- KNa$_2$PtO$_2$ (Pnnm, no. 58): r2SCAN net magnetic moment μ 0.00 μ_B/atom
- V$_3$S$_5$ (P$\bar{1}$, no. 2): r2SCAN net magnetic moment μ 0.62 μ_B/atom
- Mn$_3$FeSi$_4$ (R3, no. 146): r2SCAN net magnetic moment μ 0.90 μ_B/atom
- RbKTcBr$_6$ (P$\bar{3}$1c, no. 163): r2SCAN+rVV10 net magnetic moment μ 0.00 μ_B/atom